First-principles data

HSE06+D3 run on trigonal Na2TeI6 (P-31m) finished: lowest optical phonon at the zone centre (negative if imaginary) = 22.15 cm⁻¹